adsorbate-free (111) surface of CoSi₂ with Si/Co/Si as its top three atomic layers, surface Si atom (bonded to 3 Co and 2 Si, and to N of the adsorbate; 0.1 Å above the adsorbate-free surface's top heavy atom) beside intact adsorbed Sn(NMe2)4, adsorption density 0.91 nm⁻²; PBEsol ΔSCF on r2SCAN+rVV10 geometries (remark: its lab check passed, but had no case like this; partly dissociated, with a bond stretched by over 18%; at best metastable, as a reacted form is lower); Si 2p3/2 BE (vs. EF, one-point calibration to experiment): 99.67 eV; Si 2p3/2 core-level shift with respect to the substrate line: 0.09 eV
Si(111):H with a single H on every topmost Si atom, O atom (in C5H9O2; bonded to C, and to Si of the surface; accepting an H bond from O) of reacted acetylacetone (enol) (turned into C5H9O2 (with H from the slab, on Si)), adsorption density 0.87 nm⁻²; PBEsol ΔSCF on r2SCAN+rVV10 geometries (remark: other products may be lower); O 1s BE (vs. E_vac of the adsorbate-free surface, one-point calibration to experiment): 536.46 eV